{"formula": "FePt", "sg": "#141", "xc": "r2SCAN", "PDOS(E_F) of iron 3d orbitals per eV per atom of Fe": 1.00, "PDOS(E_F) of platinum 5d orbitals per eV per atom of Pt": 0.25}
{"formula": "Sc6SnGe2Te3", "sg": "#12", "xc": "r2SCAN", "PDOS(E_F) of scandium 3d orbitals per eV per atom of Sc": 0.23, "PDOS(E_F) of tin 5s orbitals per eV per atom of Sn": 0.001, "PDOS(E_F) of tin 5p orbitals per eV per atom of Sn": 0.20, "PDOS(E_F) of germanium 4s orbitals per eV per atom of Ge": 0.001, "PDOS(E_F) of germanium 4p orbitals per eV per atom of Ge": 0.081, "PDOS(E_F) of tellurium 5s orbitals per eV per atom of Te": 0.001}
{"formula": "Au7In3", "sg": "#165", "xc": "r2SCAN", "PDOS(E_F) of gold 5d orbitals per eV per atom of Au": 0.067, "PDOS(E_F) of indium 5s orbitals per eV per atom of In": 0.11, "PDOS(E_F) of indium 5p orbitals per eV per atom of In": 0.31}
{"formula": "Cs2CaCu3F12", "sg": "#166", "xc": "r2SCAN", "PDOS(E_F) of calcium 3d orbitals per eV per atom of Ca": 0.002, "PDOS(E_F) of copper 3d orbitals per eV per atom of Cu": 0.83, "PDOS(E_F) of fluorine 2p orbitals per eV per atom of F": 0.11}
{"formula": "Pt3Ga", "sg": "#140", "xc": "r2SCAN", "PDOS(E_F) of platinum 5d orbitals per eV per atom of Pt": 0.63, "PDOS(E_F) of gallium 4s orbitals per eV per atom of Ga": 0.077, "PDOS(E_F) of gallium 4p orbitals per eV per atom of Ga": 0.070}
{"formula": "CrAu8Ga2", "sg": "C2/m", "xc": "r2SCAN", "PDOS(E_F) of chromium 3d orbitals per eV per atom of Cr": 0.55, "PDOS(E_F) of gold 5d orbitals per eV per atom of Au": 0.076, "PDOS(E_F) of gallium 4s orbitals per eV per atom of Ga": 0.13, "PDOS(E_F) of gallium 4p orbitals per eV per atom of Ga": 0.30}
{"formula": "BaAu5In2", "sg": "Pnma", "xc": "r2SCAN", "PDOS(E_F) of barium 5d orbitals per eV per atom of Ba": 0.44, "PDOS(E_F) of gold 5d orbitals per eV per atom of Au": 0.073, "PDOS(E_F) of indium 5s orbitals per eV per atom of In": 0.097, "PDOS(E_F) of indium 5p orbitals per eV per atom of In": 0.53}
{"formula": "V9Mo", "sg": "#12", "xc": "r2SCAN", "PDOS(E_F) of vanadium 3d orbitals per eV per atom of V": 1.17, "PDOS(E_F) of molybdenum 4d orbitals per eV per atom of Mo": 0.46}
{"formula": "BaScPt2Ga2", "sg": "#164", "xc": "r2SCAN", "PDOS(E_F) of barium 5d orbitals per eV per atom of Ba": 0.39, "PDOS(E_F) of scandium 3d orbitals per eV per atom of Sc": 0.67, "PDOS(E_F) of platinum 5d orbitals per eV per atom of Pt": 0.21, "PDOS(E_F) of gallium 4s orbitals per eV per atom of Ga": 0.029, "PDOS(E_F) of gallium 4p orbitals per eV per atom of Ga": 0.65}
{"formula": "Sc2IrPt", "sg": "#123", "xc": "r2SCAN", "PDOS(E_F) of scandium 3d orbitals per eV per atom of Sc": 0.30, "PDOS(E_F) of iridium 5d orbitals per eV per atom of Ir": 0.27, "PDOS(E_F) of platinum 5d orbitals per eV per atom of Pt": 0.24}
{"formula": "SrNiPd2In4", "sg": "R-3m", "xc": "r2SCAN", "PDOS(E_F) of strontium 4d orbitals per eV per atom of Sr": 0.36, "PDOS(E_F) of nickel 3d orbitals per eV per atom of Ni": 0.50, "PDOS(E_F) of palladium 4d orbitals per eV per atom of Pd": 0.19, "PDOS(E_F) of indium 5s orbitals per eV per atom of In": 0.054, "PDOS(E_F) of indium 5p orbitals per eV per atom of In": 0.33}
{"formula": "Pd8Sb2S", "sg": "C2/m", "xc": "r2SCAN", "PDOS(E_F) of palladium 4d orbitals per eV per atom of Pd": 0.27, "PDOS(E_F) of antimony 5s orbitals per eV per atom of Sb": 0.092, "PDOS(E_F) of antimony 5p orbitals per eV per atom of Sb": 0.36, "PDOS(E_F) of sulfur 3p orbitals per eV per atom of S": 0.35}
{"formula": "Sr3Au2Al4", "sg": "#12", "xc": "r2SCAN", "PDOS(E_F) of strontium 4d orbitals per eV per atom of Sr": 0.42, "PDOS(E_F) of gold 5d orbitals per eV per atom of Au": 0.075, "PDOS(E_F) of aluminum 3p orbitals per eV per atom of Al": 0.62}
{"formula": "D019 Zr3Al", "xc": "r2SCAN", "PDOS(E_F) of zirconium 4d orbitals per eV per atom of Zr": 0.68, "PDOS(E_F) of aluminum 3p orbitals per eV per atom of Al": 0.18}
{"formula": "Ca2CuAl4Ge2", "sg": "#139", "xc": "r2SCAN", "PDOS(E_F) of calcium 3d orbitals per eV per atom of Ca": 0.47, "PDOS(E_F) of copper 3d orbitals per eV per atom of Cu": 0.071, "PDOS(E_F) of aluminum 3p orbitals per eV per atom of Al": 0.14, "PDOS(E_F) of germanium 4s orbitals per eV per atom of Ge": 0.021, "PDOS(E_F) of germanium 4p orbitals per eV per atom of Ge": 0.23}
{"formula": "Ba4PdPt3", "sg": "Pmm2", "xc": "r2SCAN", "PDOS(E_F) of barium 5d orbitals per eV per atom of Ba": 0.064, "PDOS(E_F) of palladium 4d orbitals per eV per atom of Pd": 0.050, "PDOS(E_F) of platinum 5d orbitals per eV per atom of Pt": 0.032}
{"formula": "Na4Zn2SnGe", "sg": "#38", "xc": "r2SCAN", "PDOS(E_F) of zinc 3d orbitals per eV per atom of Zn": 0.001, "PDOS(E_F) of tin 5s orbitals per eV per atom of Sn": 0.002, "PDOS(E_F) of tin 5p orbitals per eV per atom of Sn": 0.13, "PDOS(E_F) of germanium 4s orbitals per eV per atom of Ge": 0.005, "PDOS(E_F) of germanium 4p orbitals per eV per atom of Ge": 0.12}
{"formula": "YSc2S", "sg": "#160", "xc": "r2SCAN", "PDOS(E_F) of yttrium 4d orbitals per eV per atom of Y": 0.44, "PDOS(E_F) of scandium 3d orbitals per eV per atom of Sc": 0.53, "PDOS(E_F) of sulfur 3p orbitals per eV per atom of S": 0.034}
{"formula": "Mo3PdN", "sg": "Pm-3m", "xc": "r2SCAN", "PDOS(E_F) of molybdenum 4d orbitals per eV per atom of Mo": 0.96, "PDOS(E_F) of palladium 4d orbitals per eV per atom of Pd": 0.33, "PDOS(E_F) of nitrogen 2p orbitals per eV per atom of N": 0.12}
{"formula": "MnPd14Zn", "sg": "Amm2", "xc": "r2SCAN", "PDOS(E_F) of manganese 3d orbitals per eV per atom of Mn": 0.16, "PDOS(E_F) of palladium 4d orbitals per eV per atom of Pd": 1.10, "PDOS(E_F) of zinc 3d orbitals per eV per atom of Zn": 0.007}
{"formula": "CaMn2Si2C", "sg": "P4/mmm", "xc": "r2SCAN", "PDOS(E_F) of calcium 3d orbitals per eV per atom of Ca": 0.26, "PDOS(E_F) of manganese 3d orbitals per eV per atom of Mn": 0.71, "PDOS(E_F) of silicon 3p orbitals per eV per atom of Si": 0.31, "PDOS(E_F) of carbon 2p orbitals per eV per atom of C": 0.097}
{"formula": "V6GaP", "sg": "#200", "xc": "r2SCAN", "PDOS(E_F) of vanadium 3d orbitals per eV per atom of V": 1.32, "PDOS(E_F) of gallium 4s orbitals per eV per atom of Ga": 0.018, "PDOS(E_F) of gallium 4p orbitals per eV per atom of Ga": 0.31, "PDOS(E_F) of phosphorus 3p orbitals per eV per atom of P": 0.10}
{"formula": "Y8Sn5Bi", "sg": "#82", "xc": "r2SCAN", "PDOS(E_F) of yttrium 4d orbitals per eV per atom of Y": 1.03, "PDOS(E_F) of tin 5s orbitals per eV per atom of Sn": 0.006, "PDOS(E_F) of tin 5p orbitals per eV per atom of Sn": 0.065, "PDOS(E_F) of bismuth 6s orbitals per eV per atom of Bi": 0.007, "PDOS(E_F) of bismuth 6p orbitals per eV per atom of Bi": 0.054}
{"formula": "Y3Rh3Ga8", "sg": "#71", "xc": "r2SCAN", "PDOS(E_F) of yttrium 4d orbitals per eV per atom of Y": 0.59, "PDOS(E_F) of rhodium 4d orbitals per eV per atom of Rh": 0.69, "PDOS(E_F) of gallium 4s orbitals per eV per atom of Ga": 0.031, "PDOS(E_F) of gallium 4p orbitals per eV per atom of Ga": 0.33}
{"formula": "Y4PdZn2Al", "sg": "#166", "xc": "r2SCAN", "PDOS(E_F) of yttrium 4d orbitals per eV per atom of Y": 0.76, "PDOS(E_F) of palladium 4d orbitals per eV per atom of Pd": 0.17, "PDOS(E_F) of zinc 3d orbitals per eV per atom of Zn": 0.012, "PDOS(E_F) of aluminum 3p orbitals per eV per atom of Al": 0.33}
{"formula": "U2Pt2Sn", "sg": "P42/mnm", "xc": "r2SCAN", "PDOS(E_F) of uranium 6d orbitals per eV per atom of U": 0.46, "PDOS(E_F) of uranium 5f orbitals per eV per atom of U": 1.10, "PDOS(E_F) of platinum 5d orbitals per eV per atom of Pt": 0.10, "PDOS(E_F) of tin 5s orbitals per eV per atom of Sn": 0.020, "PDOS(E_F) of tin 5p orbitals per eV per atom of Sn": 0.21}
{"formula": "CaCo2AsN", "sg": "#63", "xc": "r2SCAN", "PDOS(E_F) of calcium 3d orbitals per eV per atom of Ca": 0.20, "PDOS(E_F) of cobalt 3d orbitals per eV per atom of Co": 0.99, "PDOS(E_F) of arsenic 4s orbitals per eV per atom of As": 0.028, "PDOS(E_F) of arsenic 4p orbitals per eV per atom of As": 0.19, "PDOS(E_F) of nitrogen 2p orbitals per eV per atom of N": 0.51}
{"formula": "Sc4SiTeSe2", "sg": "#10", "xc": "r2SCAN", "PDOS(E_F) of scandium 3d orbitals per eV per atom of Sc": 0.71, "PDOS(E_F) of silicon 3p orbitals per eV per atom of Si": 0.083, "PDOS(E_F) of tellurium 5s orbitals per eV per atom of Te": 0.003, "PDOS(E_F) of tellurium 5p orbitals per eV per atom of Te": 0.065, "PDOS(E_F) of selenium 4p orbitals per eV per atom of Se": 0.058}
{"formula": "Cs3PaPu2Se6", "sg": "C2/m", "xc": "r2SCAN+rVV10", "PDOS(E_F) of protactinium 6d orbitals per eV per atom of Pa": 0.38, "PDOS(E_F) of protactinium 5f orbitals per eV per atom of Pa": 0.78, "PDOS(E_F) of plutonium 6d orbitals per eV per atom of Pu": 0.21, "PDOS(E_F) of plutonium 5f orbitals per eV per atom of Pu": 3.96, "PDOS(E_F) of selenium 4p orbitals per eV per atom of Se": 0.025}
{"formula": "BaMgSi2", "sg": "#62", "xc": "r2SCAN", "PDOS(E_F) of barium 5d orbitals per eV per atom of Ba": 0.25, "PDOS(E_F) of silicon 3p orbitals per eV per atom of Si": 0.18}
{"formula": "CaNiIn2", "sg": "#63", "xc": "r2SCAN", "PDOS(E_F) of calcium 3d orbitals per eV per atom of Ca": 0.31, "PDOS(E_F) of nickel 3d orbitals per eV per atom of Ni": 0.45, "PDOS(E_F) of indium 5s orbitals per eV per atom of In": 0.051, "PDOS(E_F) of indium 5p orbitals per eV per atom of In": 0.41}
{"formula": "Sr3Ag2Zn4", "sg": "C2/m", "xc": "r2SCAN", "PDOS(E_F) of strontium 4d orbitals per eV per atom of Sr": 0.88, "PDOS(E_F) of silver 4d orbitals per eV per atom of Ag": 0.033, "PDOS(E_F) of zinc 3d orbitals per eV per atom of Zn": 0.005}